Computed values

At the DFT (r2SCAN) level, Ca8AgN4 (space group No. 87) shows an elastic modulus c11 of 65.8 GPa, an elastic modulus c12 of 45.5 GPa, an elastic modulus c13 of 28.6 GPa, an elastic modulus c33 of 115 GPa, an elastic modulus c44 of 26.4 GPa and an elastic modulus c66 of 30.8 GPa.